Simulation summary

pyridine adsorbed on bare cubic TaN(100), distorted, coverage 0.65 per nm², intact
functional: r2SCAN+rVV10
remark: the thin slab distorts; the surface is metastable, as it has a lower form
net Bader charge of the adsorbate: -1.06 e
ΔΦ_ads: -0.02 eV

hydroxylated anatase TiO2(001) at 4.7 terminal OH per 100 Å² after adsorbing 1.6 HCl per 100 Å², removal of one surface atom as H2O(g), 1.28 nm² cell
functional: HSE06//r2SCAN+rVV10
remark: not checked against measurements; an upper bound
removal energy of the most easily removed site found, with surface species providing any ligands: 0.64 eV

polar orthorhombic (Pca21) HfO2, (001) film at +2% biaxial strain, uniform polarization reversal with oxygen crossing the cation planes, through Pbcm
functional: DFT (PBEsol)
remark: not checked against measurements
energy barrier to polarisation reversal, ΔEb: 171.2 meV per formula unit
spontaneous polarization Ps (half the switched charge along c): 70.3 μC cm⁻²

diamond (carbon), point defect Re_C, in its lowest form at each charge
functional: DD-r2SCAN
transition level ε(+/0) measured from the VBM: 1.72 eV
pressure coefficient of the energy separation from the VBM up to the (+1/0) level: 0 meV/GPa
d[EC − ε(+1/0)]/dP: 5 meV/GPa

Au(110) substrate with a pseudomorphic Fe coating
functional: rev-vdW-DF2
remark: the same calculation in r2SCAN+rVV10 missed its lab check on wetting; two layers have merged into one denser, buckled layer
ΔE per atom for adding monolayer 3 from unstrained bulk metal: -0.22 eV

reaction SiH4* + I* → SiH3* + HI* on Si-terminated NbSi2(10-12)
functional: optB88-vdW//rev-vdW-DF2
remark: the same calculation in rev-vdW-DF2 missed its lab check; a lower path, on which other bonds change too, may exist
ETS − EIS, with the reactants adsorbed separately as the initial state: 1.61 eV

W(110) (bare) against a-Si3N4 terminated by NH2 at 4.3 per nm² and NH at 4.3 per nm², initial uptake of MoCl5 after the inhibitor hexafluoroacetylacetone (enol) (100 Pa; a full layer wherever it stays), precursor at 10 Pa
functional: transition-state theory on rev-vdW-DF2//r2SCAN+rVV10 (no better than guessing on published processes)
remark: this method missed its lab check on sticking probabilities; first steps on ideal surfaces, not a film's selectivity; one patch of a glass that a learned potential made; the slab has a lower form; this approach missed its lab check on selectivity; uptake on Si3N4 is rough; uptake on W(110) may be too high
log10 uptake rate on W(110) minus log10 uptake rate on Si3N4 at 250 °C: 13.8

amorphous oxide with a metal composition of In:Ga:Zn = 1:1:2, In atom (with a share of the trapped electrons; neighbours O at 2.11, 2.23, 2.24, 2.32 and 2.32 Å; nearest metal In at 2.86 Å; 3.62 Å from the defect) at an O vacancy holding one H (charge -1; as H on metal; the missing O was bonded to 1 In and 2 Zn; nearest metals Zn at 1.9 Å, Zn at 2.3 Å, Zn at 2.9 Å, In at 2.9 Å and Zn at 3.3 Å)
functional: LAK ΔSCF on r2SCAN geometries
remark: not checked against measurements; a learned potential made the glass; it may ionize in a larger cell; metals trap two of the electrons, and in HSE06 such forms are almost never as stable as charge +1; includes a lasting rearrangement of the glass; without the cell's charged background, about 0.2 eV higher per unit of positive charge
In 3d binding energy relative to the average for indium in the defect-free film: -0.59 eV

Si(110), with one H on each top Si atom, etch step (*Si)(*SiH)2Si(OH) + H2O(g) + H2O(g) → (*SiH)2Si(OH)2 + *SiH + H2O(g) (H2O breaking the Si-Si back bond, with a second H2O as the proton's relay), 1.25 nm² cell
functional: RPBE//r2SCAN+rVV10
remark: r2SCAN+rVV10 missed its lab check on barriers; a higher saddle may lie on the way
activation energy Ea with respect to the adsorbed reactant state: 2.00 eV
transition-state energy relative to the separated reactants: 1.74 eV
reverse barrier from the adsorbed products: 2.07 eV

hydrogen interstitial near the heterointerface of an amorphous HfO2 film on amorphous Al2O3, 0.3 Å into the amorphous Al2O3 from interface 2, bonded to 1 O at charge +1, bonded to 2 Hf at charge -1, Fermi level at the VBM of amorphous HfO2, against H2 molecules
functional: DFT (r2SCAN)
remark: one site in one model; its depth differs with its charge; not checked against measurements
formation energy for a defect charge of +1: -1.91 eV

nickel monoaluminide (space group Pm-3m), point defect Al_Ni
functional: RPBE + defect scattering theory
remark: not checked against measurements
specific residual resistivity (dilute limit): 2.69 μΩ cm per at.%

gaseous TaCl4(py), name: tetrachloro(pyridine)tantalum
functional: ωB97M-V//ωB97X-D3(BJ)
remark: not checked against measurements
adiabatic electron affinity EA_ad: 1.65 eV